Computed values

DFT-r2SCAN run on MgCd3SeTe3 (space group P3m1), neutral F interstitial, 32-atom cell, from the pure elements finished: formation enthalpy = -2.78 eV
DFT-HSE06 run on CsRb2Ag3As2 (space group R-3m), v_Rb⁰, 32-atom simulation cell, with respect to the elemental phases (remark: doubtful: it includes the strain energy of another functional's geometry) finished: formation enthalpy = 2.15 eV
DFT-PBEsol run on InGaAs2 (space group R3), v_As⁰ (site 1 of 4), 32-atom simulation cell, with respect to the elemental phases (remark: doubtful) finished: formation enthalpy = 2.34 eV
DFT-HSE06 run on vacancy-ordered double perovskite Rb2TeI6 (space group P4/mnc), neutral I-on-Te antisite, 36-atom cell, from the pure elements (remark: doubtful: it includes the strain energy of another functional's geometry) finished: formation enthalpy = 2.30 eV